compound; space group; case; method; result
hexagonal Fe9Pb2Ge7 (iron lead germanide); P6/mmm, no. 191; -; r2SCAN; magnetisation μ_0M computed with the r²SCAN functional 0.00 T
tetragonal LiYAsH; P4/nmm, no. 129; -; r2SCAN+rVV10; formation enthalpy -1.12 eV/atom
LiAgO; I4/mmm; -; HSE06; calculated band-gap energy 2.39 eV
orthorhombic La3Ni2Ge2 (lanthanum nickel germanide); Pbcm, no. 57; (100) surface plane, non-spin-polarized; PBEsol; surface energy 0.94 J/m²
orthorhombic sodium thiocyanate (NaSCN); Pnma, no. 62; (111) surface plane; r2SCAN+rVV10; surface energy 0.25 J/m²
monoclinic VSi2O6; C2/c, no. 15; -; r2SCAN+U; "calculated density 3.30 g/cm3; decomposition energy (negative if stable) 64 meV per atom"
β-zinc pyrovanadate; C2/m, no. 12; (110) surface plane; r2SCAN; IP 7.68 eV
tetragonal LiTiO2 (lithium titanium oxide); I41/amd, no. 141; -; PBEsol+DMFT at 600 K with a fixed double counting; smaller of the magnetic-ion shares of the valence and conduction band edge states in DMFT, taken as 0 when no gap exists or a wide band sets it 0.00 %
MnNi5; Cmmm; -; r2SCAN; K0 195 GPa
orthorhombic BaSrMgAs2 (barium strontium magnesium arsenide); Cmc21, no. 36; -; r2SCAN+rVV10; "calculated density 4.40 g/cm3; decomposition energy (negative if stable) -23 meV per atom; energy of cohesion 3.72 eV/atom"
cubic KMgBO3; P213, no. 198; -; r2SCAN; net magnetic moment μ 0.00 μ_B/atom
Cr3B4; Immm; -; r2SCAN; net magnetic moment μ 0.00 μ_B/atom
monoclinic Ga4VO8 (gallium vanadium oxide); C2/m, no. 12; -; r2SCAN+U; cell volume per atom 11.0 A^3/atom
triclinic Li5Fe5Ti2O12 (lithium iron titanium oxide); P1, no. 1; -; HSE06; calculated band-gap energy 1.74 eV
tetragonal intermetallic Li3SrPd; I4mm, no. 107; (110) surface plane; r2SCAN; surface energy 0.46 J/m²
cubic intermetallic V2WMo; F-43m, no. 216; -; r2SCAN; "strain at ultimate tensile strength (UTS) 18 %; ideal strength in ⟨100⟩ tension 31.6 GPa"
chalcopyrite magnesium germanium arsenide; -; -; derived from r2SCAN and from AFQMC on cohesion (with the RPA's size correction); volumetric cohesive energy E_coh/V from auxiliary-field QMC 0.131 eV/Å³
monoclinic Na4CuO3 (sodium copper oxide); Cc, no. 9; -; r2SCAN+U+rVV10; calculated band-gap energy 1.51 eV
tetragonal MgCdSi2P4; I-4, no. 82; -; HSE06; "calculated smallest valence-to-conduction band separation at the same k-point 2.11 eV; calculated electronic band gap Eg with SOC included 2.10 eV"
ZrRuZn4; Cmcm; (112) surface; r2SCAN; surface energy 1.02 J/m²
LuMnSi; Pnma; -; r2SCAN; formation enthalpy -0.66 eV/atom
monoclinic Cs2SiO2(OH)2; C2/c, no. 15; -; the RPA on the volume (on r2SCAN's orbitals); equilibrium volume V0 within the random phase approximation (RPA) 16.52 A^3/atom
iron aluminate spinel; -; double counting: following, kelvin: 600; r2SCAN+DMFT at 600 K, paramagnetic; "charge gap of the paramagnetic DMFT solution 5.2 eV; maximum persistent local moment μ_loc (one Cartesian component, paramagnetic DMFT) 3.84 μ_B; largest DMFT instantaneous local moment m_inst along the spin quantisation axis 3.86 μ_B"
orthorhombic MgB2C2; Cmce, no. 64; -; diffusion Monte Carlo on cohesion (with LDA's fixed nodes); DMC atomization energy per atom 5.988 eV/atom